Computed values

monoclinic LaBiO4 (C2/c, monoclinic), -1% uniaxial strain along [010] by MACE-MPA-0 (machine-learned potential) → strain energy per atom 0.545 meV/atom, uniaxial normal stress (compression negative) -1.150 GPa
tetragonal LaVO4 (I41/amd), +1% uniaxial strain along [100] by DFT-PBEsol → strain energy per atom 0.750 meV/atom, uniaxial normal stress (compression negative) 1.673 GPa